DFT results

| Formula | Symmetry | System | Functional | Remark | ⁸⁹Y isotropic hyperfine coupling constant [MHz] | Anisotropic ⁸⁹Y hyperfine parameter b (A∥ = a + 2b) [MHz] |
|---|---|---|---|---|---|---|
| cubic Y2O3 | Ia-3 | Al_{Y}–Zr_{Y} complex, charge 0, spin 1/2, on the Y site with 6 O at a mean 2.28 Å and the Y site with 6 O at a mean 2.28 Å, about C1 symmetry, nucleus: Y with 6 O at 2.22 to 2.46 Å, 3.79 Å from the atom with the most spin | r2SCAN on HSE06 geometries | hardly checked against measurements for such a metal; the orbital term is left out, and may be large; the isotropic part lacks core polarization | -43.1 | -4.57 |